Simulation summary

formula & space group & method & result \\
\hline
BaNpS3 & Pnma, no. 62 & r2SCAN+rVV10 & modulus of the Np atomic spin moment with SO coupling 2.74 μB; net μ_spin (SOC) 2.87 μB per formula unit \\
MnZrTaO6 & P42nm, no. 102 & r2SCAN+U & modulus of the Mn atomic spin moment with SO coupling 3.40 μB \\